1. amorphous InGaZnO4 (cooled at 270 K/ps), O atom (bonded to 2 In and 1 Ga; 3.39 Å from the defect) at interstitial H (charge -1; as a hydroxyl; nearest metals Ga at 2.3 Å, Ga at 2.6 Å, In at 2.9 Å, Ga at 2.9 Å and Zn at 3.0 Å): DFT (r2SCAN) (remark: such values missed their lab check; a learned potential made the glass; metals trap two of the electrons, and in HSE06 such forms are almost never as stable as charge +1; includes a lasting rearrangement of the glass) oxygen-17 quadrupolar coupling C_Q 5.79 MHz, EFG tensor asymmetry 0.17